Computed values

Crystal & System & Method & Remark & Result \\
\hline
amorphous In-Zn-O with In:Zn = 2:1 & O atom (neighbours Zn at 1.98 Å (which has 4 O), In at 2.08 Å (4 O), In at 2.11 Å (6 O), In at 2.57 Å (5 O); 2.68 Å from the defect) at an O vacancy holding two H (charge +1; as two H on metals; the missing O was bonded to 2 In and 2 Zn; nearest metals Zn at 2.1 Å, In at 2.3 Å, In at 2.5 Å, In at 3.0 Å and Zn at 3.3 Å) & HSE06 on r²SCAN geometries & a learned potential made the glass; the structure isn't a minimum in HSE06; this form is never the stable one in HSE06 & s-like net spin within the atom's PAW radius 0.001 electrons; p-orbital spin population in the atom's PAW sphere 0.078 electrons \\
amorphous Ga-Zn-O with Ga:Zn = 1:5 & Zn atom (neighbours O at 1.93, 1.97, 2.03 and 2.08 Å; nearest metal Zn at 2.86 Å; 4.25 Å from the defect) at an O vacancy (charge +1; the missing O was bonded to 2 Ga and 1 Zn; nearest metals Ga at 1.6 Å, Ga at 1.9 Å, Zn at 2.2 Å, Zn at 3.0 Å and Zn at 3.4 Å) & LAK on r²SCAN geometries & a learned potential made the glass; the structure isn't a minimum in HSE06; this form is never the stable one in HSE06 & s-like net spin within the atom's PAW radius 0.001 electrons; p-orbital spin population in the atom's PAW sphere 0.002 electrons; spin-up minus spin-down d occupation in the atom's PAW sphere 0.001 electrons \\
amorphous Ga-Zn-O with Ga:Zn = 1:2 & O atom (neighbours Ga at 1.86 Å (which has 3 O), Zn at 1.92 Å (4 O), Zn at 2.01 Å (5 O), Zn at 2.07 Å (4 O); 2.94 Å from the defect) at an O vacancy (charge +1; the missing O was bonded to 1 Ga and 2 Zn; nearest metals Ga at 1.9 Å, Zn at 2.2 Å, Zn at 2.3 Å, Zn at 3.3 Å and Zn at 3.4 Å) & HSE06 on r²SCAN geometries & a learned potential made the glass; this form is never the stable one in HSE06 & s-like net spin within the atom's PAW radius 0.006 electrons; p-orbital spin population in the atom's PAW sphere 0.041 electrons \\
amorphous multicomponent oxide with In, Ga and Zn cations in a mole ratio of 1:2:1 & O atom (neighbours Ga at 1.85 Å (which has 3 O), Ga at 1.85 Å (4 O), Zn at 2.00 Å (4 O); 2.86 Å from the defect) at an O vacancy (charge +1; the missing O was bonded to 1 In, 2 Ga and 1 Zn; nearest metals Ga at 1.8 Å, Zn at 2.3 Å, Ga at 2.4 Å, In at 2.5 Å and Ga at 3.6 Å) & HSE06 on r²SCAN geometries & a learned potential made the glass; this form is never the stable one in HSE06 & s-like net spin within the atom's PAW radius 0.006 electrons; p-orbital spin population in the atom's PAW sphere 0.062 electrons \\
glassy InGaZnO$_4$ & O atom (neighbours Ga at 1.94 Å (which has 4 O), In at 2.25 Å (4 O), In at 2.27 Å (4 O), In at 2.27 Å (6 O); 2.82 Å from the defect) at an O vacancy (charge +1; the missing O was bonded to 2 In and 1 Zn; nearest metals In at 1.9 Å, In at 2.2 Å, Zn at 2.5 Å, Ga at 3.4 Å and Ga at 3.6 Å) & LAK on r²SCAN geometries & a learned potential made the glass; this form is never the stable one in HSE06 & s-like net spin within the atom's PAW radius 0.014 electrons; p-orbital spin population in the atom's PAW sphere 0.123 electrons \\
amorphous multicomponent oxide with In, Ga and Zn cations in a mole ratio of 3:1:1 & Ga atom (neighbours O at 1.87, 1.91 and 1.96 Å; nearest metal Ga at 2.89 Å; 1.64 Å from the defect) with the most spin in its sphere at an O vacancy holding one H (charge 0; as H on metal; the missing O was bonded to 3 In and 1 Ga; nearest metals Ga at 1.6 Å, In at 2.3 Å, In at 2.5 Å, In at 3.6 Å and Ga at 3.8 Å) & HSE06 on r²SCAN geometries & a learned potential made the glass; it may ionize in a larger cell; this form is never the stable one in HSE06 & s-like net spin within the atom's PAW radius 0.184 electrons; p-orbital spin population in the atom's PAW sphere 0.089 electrons; spin-up minus spin-down d occupation in the atom's PAW sphere 0.010 electrons \\
amorphous In-Ga-Zn oxide (In:Ga:Zn = 3:1:2) & In atom (neighbours O at 2.03, 2.10, 2.11 and 2.13 Å; nearest metal Zn at 2.99 Å; 2.29 Å from the defect) at an O vacancy (charge +1; the missing O was bonded to 3 In; nearest metals In at 2.1 Å, In at 2.3 Å, In at 3.0 Å, Zn at 3.4 Å and Zn at 3.4 Å) & LAK on r²SCAN geometries & a learned potential made the glass; it may ionize in a larger cell; this form is never the stable one in HSE06 & s-like net spin within the atom's PAW radius 0.013 electrons; p-orbital spin population in the atom's PAW sphere 0.005 electrons; spin-up minus spin-down d occupation in the atom's PAW sphere 0.005 electrons \\
amorphous In-Zn-O with In:Zn = 1:1 & In atom (neighbours O at 2.13, 2.14, 2.15, 2.21, 2.23 and 2.40 Å; nearest metal Zn at 3.01 Å; 3.5 Å from the defect) at an O vacancy (charge +1; the missing O was bonded to 3 In; nearest metals In at 1.9 Å, In at 2.1 Å, In at 2.7 Å, Zn at 3.0 Å and Zn at 3.3 Å) & HSE06 on r²SCAN geometries & a learned potential made the glass; this form is never the stable one in HSE06 & s-like net spin within the atom's PAW radius -0.001 electrons; p-orbital spin population in the atom's PAW sphere -0.001 electrons; spin-up minus spin-down d occupation in the atom's PAW sphere 0.000 electrons \\